DFT results

1. Gd3CuO6 (space group P-1), (110) surface, 8.8 Å film: r2SCAN magnetic moment per atom 2.10 μB per atom
2. La₂Au₄CuGa₃ (space group P-4m2, No. 115): PET-OMAD-S (machine-learned potential) bulk modulus B 98 GPa
3. Ca₂Ge₃O₈ (space group C2/m, No. 12), (110) surface plane, thickness t = 15.4 Å: LDA VBM depth below vacuum 7.08 eV
4. SrMn₂F₆ (space group C2/m, No. 12), (010) surface plane, thickness t = 4.1 Å: r²SCAN+rVV10 (remark: not the ground state) largest on-site spin moment 4.251 μB
5. Ag₁₅In₄Sb (space group P4/mmm, No. 123), neutral Ag vacancy (site 4 of 6), cell size N_atoms = 40: r2SCAN N(E) within ~0.4 eV of E_F 0.298 states/eV per atom
6. YScIrZn (space group F-43m, No. 216): PET-OMAD-S (machine-learned potential) Voigt–Reuss–Hill shear modulus 34.91 GPa, Young's modulus E in the Hill approximation 94.80 GPa, C11 151.2 GPa, C12 91.14 GPa, C44 38.61 GPa, Poisson's ratio (Voigt–Reuss–Hill average) 0.358
7. CsHg2GaTe4 (space group I222), (001) surface, 14.1 Å film: r2SCAN VBM depth below vacuum 5.47 eV
8. Fe₂Pt₂PdNi₂ (space group C2/m, No. 12), (001) surface plane, thickness t = 11.7 Å: rMS-RPBEl electron work function 4.16 eV
9. Hf₂VSe₆ (space group R-3, No. 148): r²SCAN+D3(BJ) formation energy per atom -1.27 eV atom⁻¹
10. Ba₂Sn₃O₈ (space group C2/m, No. 12): PBEsol bulk modulus B 103 GPa
11. CaPdAgSi₂ (space group I-4m2, No. 119): rMS-RPBEl calculated bandgap 0.00 eV
12. NbW₂Mo₃Co₇ (space group R3m, No. 160), neutral Co vacancy (next to 5 Co, 4 Mo and 3 W), 52-atom host supercell, chemical potentials taken from the elemental phases: PBEsol E_f 2.58 eV
13. Ga4NPAs2 (space group Pmm2), C substituting for N, 1 in 4: HSE06 N(E) within ~0.4 eV of E_F 0.159 states/eV per atom
14. Fe₂P₂O₇, (010) surface slab, slab thickness of about 12 Å: WC magnetic moment per atom 0.73 μB per atom
15. FrLi2As (space group Pmmn), (010) surface, 7.0 Å film: HSE06 surface energy σ 0.32 J/m2
16. rock salt ZrC, Na replacing Zr, 1 in every 16 substituted: r²SCAN+SOC N(E) within ~0.4 eV of E_F 0.262 states/eV per atom